First-principles data

crystal; symmetry; case; functional; remark; result
AlCNb₂ MAX phase; -; chromium substituting for aluminum (Cr_Al), 1 in 8; r2SCAN+rVV10; doubtful; substitution energy E_sub 1.79 eV
V2AgO6; P-1; (110) surface, 9.9 Å film; hybrid DFT (HSE06); -; CBM depth below vacuum 6.07 eV
In3Al2P3As2; Imm2; -; MACE-MPA-0+D3(BJ) (machine-learned potential); -; cell volume per atom 24.4 Å³ per atom
tetragonal Ir₅P₂Sc₂; P4/mmm; neutral iridium-site vacancy (V_Ir) (12-fold site), 36-atom cell, from the pure elements; hybrid DFT (HSE06); doubtful: it includes the strain energy of another functional's geometry; E_form 2.59 eV
hexagonal Al₂CaPt₃; P6/mmm; -; hybrid DFT (HSE06); -; bulk elastic modulus 144 GPa
cubic ordered Sn₀.₇₅Ge₀.₂₅C; P-43m; -; MACE-MPA-0 (machine-learned potential); -; E_form 0.67 eV per atom
Pt5Cu6Zn; Immm; (001) surface, 11.4 Å film; hybrid DFT (HSE06); -; DOS within ~0.2 eV of E_F 0.360 states/eV per atom
tetragonal IrPt₄Rh₅; P4/mmm; -; DFT-PBEsol; -; DOS within ~0.4 eV of E_F 1.463 states/eV per atom
(100)-oriented tetragonal CMn₂Sc₂Si₂ surface; I4/mmm; 3.8 Å film; DFT (r2SCAN); -; "mean distance to the closest neighbouring atom 2.242 Å; film thickness t from the outermost nuclear positions 2.455 Å; shortest interatomic distance d_min 1.934 Å"
tetragonal Ca₂Pd₂Sr; P4/mbm; -; DFT (r2SCAN); doubtful; DOS within ~0.2 eV of E_F 0.292 states/eV per atom
orthorhombic ordered LaP₀.₂₅Sb₀.₇₅; Cmmm; -; DFT (r2SCAN); -; DOS within ~0.4 eV of E_F 0.132 states/eV per atom
Ba3ZrTi2O9; P-3m1; neutral Ti vacancy, 30-atom cell; revM06; doubtful: the run may have ended in a false, metastable or unconverged electronic or spin state; "calculated largest spacing between adjacent energy levels near the Fermi level 2.026 eV; calculated HOMO-LUMO gap 0.000 eV"